First-principles data

crystal  space group  system  observed  theory  remark  result
orthorhombic Hf3MoZr2C2N4  Amm2  -  -  DFT-PBEsol  doubtful  spin polarization P close to the Fermi level 3.10 %
hexagonal VPtGa  P-62m  -  -  DFT (r2SCAN)  -  spin polarization P close to the Fermi level 73.85 %; maximum local spin moment 1.850 Bohr magnetons
cubic Ba2IrNiO6  Fm-3m  -  -  DFT-PBEsol  -  spin polarization P close to the Fermi level 54.45 %; G_VRH 70.10 GPa; E_Hill 181.9 GPa; ν_VRH 0.297; longitudinal wave velocity of the polycrystalline aggregate 5.450 km/s; aggregate shear-wave velocity V_S 2.927 km/s
MgY2Cu  P4mm  on the lattice of MgY2Ag  -  DFT-PBEsol  -  spin polarization P close to the Fermi level -6.52 %
rhombohedral InFeNAs  R3m  -  -  DFT-PBEsol  doubtful  spin polarization P close to the Fermi level -20.95 %
tetragonal Sr2Mn2OSe2F2  I4/mmm  under an applied pressure of 12 GPa  -  r²SCAN-L  -  spin polarization P close to the Fermi level 49.02 %; maximum local spin moment 4.281 Bohr magnetons
orthorhombic Ni5Ag3  Cmmm  keeping the Pd5Ag3 lattice  -  AM05  -  spin polarization P close to the Fermi level -78.26 %; maximum local spin moment 0.656 Bohr magnetons
rhombohedral CaCuF6  R-3  -0.8% (0001) biaxial strain  -  r²SCAN+D3(BJ)-ATM  -  spin polarization P close to the Fermi level 100 %; maximum local spin moment 0.660 Bohr magnetons; strain energy 0.131 meV per atom; ⟨σ_∥⟩ (tension positive) -0.389 GPa
trigonal Au2CrO2  P-3m1  +0.5% (0001) biaxial strain  -  AM05  -  spin polarization P close to the Fermi level 87.37 %; maximum local spin moment 2.197 Bohr magnetons
trigonal MoSi5Sn6  P3m1  -  -  DFT-PBEsol  -  spin polarization P close to the Fermi level 13.58 %
L12 Ni3Co  Pm-3m  -  Ni3Co (Fm-3m): ordered moment 1.9 μB (for Co, neutron diffraction)  DFT (r2SCAN)  -  spin polarization P close to the Fermi level -76.76 %; maximum local spin moment 1.945 Bohr magnetons
tetragonal RuPdNi2  P4/mmm  keeping the MnPdNi2 lattice  -  r²SCAN+rVV10  -  spin polarization P close to the Fermi level -58.43 %; maximum local spin moment 1.974 Bohr magnetons
tetragonal ErFe2Si2  I4/mmm  +2% (001) biaxial strain  -  hybrid DFT (HSE06)  -  spin polarization P close to the Fermi level -4.44 %; maximum local spin moment 2.990 Bohr magnetons
Mn2FePd  Pmm2  at 4 GPa  -  DFT (r2SCAN)  -  spin polarization P close to the Fermi level -49.79 %; maximum local spin moment 3.926 Bohr magnetons
cubic ZnZrIrNi  F-43m  keeping the MgZrIrNi lattice  -  hybrid DFT (HSE06)  doubtful  spin polarization P close to the Fermi level 99.18 %; maximum local spin moment 1.020 Bohr magnetons
TiNb2CN2  P3m1  -  -  DFT (r2SCAN)  -  spin polarization P close to the Fermi level 18.88 %; maximum local spin moment 0.377 Bohr magnetons
rhombohedral MoNi4  R-3m  -  -  DFT (r2SCAN)  -  spin polarization P close to the Fermi level -53.22 %; maximum local spin moment 0.792 Bohr magnetons
Re2SSeTe2  P3m1  -  -  rVV10  doubtful  spin polarization P close to the Fermi level 2.90 %
hexagonal W3TiC4  P-6m2  -  -  DFT (r2SCAN)  -  spin polarization P close to the Fermi level 34.97 %
monoclinic Na2TiCrTe4  P2/m  -  -  WC  -  spin polarization P close to the Fermi level 99.25 %; maximum local spin moment 3.568 Bohr magnetons
cubic NbRu2Mn  Fm-3m  -  -  DFT-PBEsol  -  spin polarization P close to the Fermi level 58.29 %; frequency of the highest optical mode at Γ in the computed cell 252.8 cm⁻¹; maximum local spin moment 3.422 Bohr magnetons
trigonal TaV2S5Se  P3m1  -  -  DFT (LDA)  -  spin polarization P close to the Fermi level -2.30 %; maximum local spin moment 0.238 Bohr magnetons
monoclinic EuSrSb2As2  Pm  -  -  hybrid DFT (HSE06)  doubtful  spin polarization P close to the Fermi level 5.23 %
orthorhombic Pt2Rh3Au4  Fmm2  -  -  WC  -  spin polarization P close to the Fermi level -11.05 %; maximum local spin moment 0.507 Bohr magnetons
trigonal NbWMoO9  P3m1  -  -  DFT (r2SCAN)  -  spin polarization P close to the Fermi level -46.33 %; maximum local spin moment 0.175 Bohr magnetons
MnAl  P4/mmm  at 15 GPa  MnAl (τ, P4/mmm) at ambient pressure: ordered moment 1.94 μB (for Mn)  BEEF-vdW  -  spin polarization P close to the Fermi level -84.32 %; maximum local spin moment 1.803 Bohr magnetons
trigonal CaCo2O6  P-31m  +0.75% [11-20] uniaxial strain  -  r²SCAN+rVV10  -  spin polarization P close to the Fermi level -100 %; maximum local spin moment 1.089 Bohr magnetons
Ba2VSbO6  Fm-3m  -  -  DFT (r2SCAN)  -  spin polarization P close to the Fermi level 100 %; maximum local spin moment 1.712 Bohr magnetons
hexagonal MnGa2In6  P-62m  -  -  HSE12  doubtful  spin polarization P close to the Fermi level -17.81 %
BaCrF6  R-3m  at 12 GPa  -  DFT (r2SCAN)  -  spin polarization P close to the Fermi level 100 %; maximum local spin moment 1.754 Bohr magnetons
corundum-type vanadium sesquioxide  R-3c  +2.4% [0001] uniaxial strain  -  DFT-PBEsol  doubtful: two programs disagree under PBEsol  spin polarization P close to the Fermi level -12.34 %
cubic CoSc3N  Pm-3m  -  -  DFT (r2SCAN)  -  spin polarization P close to the Fermi level 32.37 %; maximum local spin moment 1.831 Bohr magnetons